Computed values

- Ta2NbSn3Se6 in P-62m: DFT (PBEsol) (remark: doubtful) enthalpy of mixing ΔH$_{mix}$ from the P$\bar{6}$m2 end members TaSnSe$_2$ and NbSnSe$_2$ -0.581 meV per atom